Calculated properties

crystal	space group	case	theory	remark	work function [eV]	expt.
VB3	R-3m	(11-20) surface, 5.8 Å film	DFT (LDA)	-	5.06	-
Ta₂Te₃	-	I_Te defect (site 1 of 3) in a sheet, 1 in 18	TM	doubtful	4.23	-
Sc2PdSi2	-	(100) film, about 13 Å thick (on the ordered crystal's own axes), with Lu for the outermost Sc	DFT-HSE06	-	3.41	-
W₄Mo₄Cr (010)	Fmmm	4.7 Å film	vdW-DF-C09	-	3.90	-
Y₂Zr₂N₃ (001)	C2/m	11.1 Å film	GAM	-	3.51	-
Fe₂Co₃	-	(0001) thin film, about 10 Å thick ({111} on the underlying cubic axes), with Ni for the outermost Fe	DFT (LDA)	-	5.32	-
Fe₇Si (100)	I4/mmm	3.9 Å film	DFT-PBEsol	-	4.94	-
Sc2CoAs	Amm2	(010) surface, 10.7 Å film	DFT-r2SCAN	-	3.92	-
TaPt (110)	Cmcm	10.8 Å film	TASK	-	3.84	-
HfZrTaS₆	-	As_S defect (next to 1 Hf and 2 Zr) in a sheet, 1 in 18	BEEF-vdW	-	5.55	-
TaSn3S2Se6	P2/m	sheet, 1 layer	DFT (LDA)	doubtful	5.62	-
MgGa₅ (010)	C2/m	8.0 Å film	DFT (LDA)	-	4.22	-
WN	Pm-3m	(110) surface, 6.7 Å film	DFT-r2SCAN	-	3.54	WN (phase not stated): work function = 5 eV (capacitor top electrode material)
ZrAu₂Ga (110)	Fm3̄m	9.3 Å film	DFT-r2SCAN	-	4.66	-
TiRu₆Si₅ (010)	Cmmm	12.4 Å film	DFT-PBEsol	-	5.00	-
MnCoZn₂ (100)	I4/mmm	3.6 Å film	PBEsol+SOC	-	4.18	-